[DFT (r2SCAN)] MgZn3S2Se2 (P3m1): lattice constant a = 3.952 Å, lattice constant c = 25.92 Å
[DFT (r2SCAN)] Mg2Cd3HgTe6 (P3m1), Al at the Hg position (AlHg), on 1 of 4 sublattice sites: lattice constant a = 4.629 Å, lattice constant c = 22.49 Å, mean distance from the doped site to its 4 nearest neighbours = 2.660 Å, change in volume per atom = -0.066 %
[DFT (r2SCAN)] NbMoCr2C2 (P4mm): lattice constant a = 3.075 Å, lattice constant c = 7.109 Å
[PET-OMat-S (machine-learned potential)] Co4Cu (I4/mmm), neutral Cu vacancy, 25-atom cell, Cu-rich: formation energy = 1.43 eV
[DFT (r2SCAN)] (10-10) LaAg3Sb2 surface (P-3m1), 8.0 Å thick layer: surface energy = 0.84 J/m2
[MGGAC] NiCuSn6 (R-3) (remark: doubtful): density of states within about 0.2 eV of the Fermi level = 0.329 states/eV per atom
[RPA@r2SCAN] ordered Na0.5Li0.5O (Cmmm) (remark: doubtful: the cell and its end members may not have kept one structure): energy of mixing from LiO and NaO in the P42/mnm structure = 23.49 meV/atom
[r2SCAN+SOC] (0001) Ir2Pt surface (P-3m1), 13.4 Å thick layer: density of states within about 0.2 eV of the Fermi level = 1.325 states/eV per atom
[SCAN+rVV10] (100) MgCoGe surface (P4/nmm), 17.3 Å thick layer: computed band gap = 0.00 eV
[WC] (001) pyrite-type ZnO2 surface, 7.3 Å thick layer: computed smallest direct gap = 2.271 eV
[optB88-vdW] (100) CaPt2Ga2 surface (I4/mmm), 4.1 Å thick layer: work function = 3.80 eV
[hybrid DFT (HSE06)] CuSiO3 (Pmma), Li substituting for Cu, 1 in 8 (remark: not the ground state): computed gap between filled and empty levels = 0.253 eV, net spin moment of the cell = 6 μB, largest spin moment on one atom = 0.773 μB
[TM] K7TaAs4 (Pmn2_1), neutral As monovacancy (VAs) (8-fold site), 24-atom supercell: net spin moment of the cell = 1 μB, largest spin moment on one atom = 0.304 μB
[r2SCAN+D3(BJ)] U4Re7Si6 (Im-3m), neutral U monovacancy (VU), 34-atom supercell: density of states within about 0.4 eV of the Fermi level = 0.772 states/eV per atom
[r2SCAN+rVV10] Ti2Co4GaAl (P4/mmm): density of states within about 0.4 eV of the Fermi level = 0.374 states/eV per atom, spin polarisation near the Fermi level = 74.34 %, largest spin moment on one atom = 0.800 μB
[DFT (LDA)] (10-10) Hf3Pt2NiAl3 surface (P-62m), 18.3 Å thick layer (remark: doubtful: it includes the strain energy of another functional's geometry): surface energy = 2.56 J/m2